- ScMnPt2 in P4/mmm: LDA volume 14.9 Å³/atom
- SrMg$_2$Au$_2$Si$_2$ (strontium magnesium gold silicide) in R$\bar{3}$m: r²SCAN volume 20.7 Å³/atom